1. (100) slab in vacuum with 8 cation layers cleaved from bulk rock-salt MgO (space group Fm-3m), 2×2 cell, with 1 H2O taken up on each face per 35 Å² cell: LDA on r2SCAN+rVV10 geometries (remark: not checked against measurements) energy relative to the bulk rock salt (Fm-3m) phase and free H2O at 0 K 111.3 meV per cation